DFT results

transition-state theory on r2SCAN+rVV10 run on hydrogenated amorphous silicon carbonitride (SiCN:H) with 39% H (modelled as Si36N22C28H54), reaction Si-H + H2O → Si-OH + H2 of one molecule with one Si-H bond, at one 1.49 Å bond picked as typical, with the attacked Si bonded to 1 H, 1 N and 2 C, and the leaving H to 1 Si (remark: not checked against measurements; the glass is a bond-switching model; no tunnelling or back reaction) finished: log10 of the frequency factor in s⁻¹ at 25 °C, zero-point term included = 13.8, base-10 logarithm of the unimolecular rate constant in s⁻¹ for reaction of the pre-reactive complex at 400 °C = -3.1, log10 of the reaction rate per bond in s⁻¹ at 400 °C, in equilibrium with the gas at 1 bar = -5.8, log10 of the frequency factor in s⁻¹ at 400 °C, zero-point term included = 12.8, base-10 logarithm of the unimolecular rate constant in s⁻¹ for reaction of the pre-reactive complex at 900 °C = 3.3, log10 of the reaction rate per bond in s⁻¹ at 900 °C, in equilibrium with the gas at 1 bar = -1.1
transition-state theory on r2SCAN+rVV10 run on porous OSG (SiCOH) with CH3/Si = 2/3 (Si27C18O45H54 cell), reaction Si-CH3 + HCl → Si-Cl + CH4 of one molecule with one Si-CH3 bond, at one 1.84 Å bond picked for a low transition state, with the attacked Si bonded to O at 1.61, O at 1.63, O at 1.63 and C at 1.84 Å, and the leaving C to 3 H and 1 Si at angles of 111°, 111° and 112° to the bond (remark: not checked against measurements; the glass is a bond-switching model; no tunnelling or back reaction) finished: log10 of the frequency factor in s⁻¹ at 900 °C, zero-point term included = 11.8